perovskite O3ScY, Tm_{Y}, at the defect's most favorable μ limit
functional: r2SCAN with HSE06 band edges
remark: further charges may be stable
formation energy with the Fermi level at midgap: 0.20 eV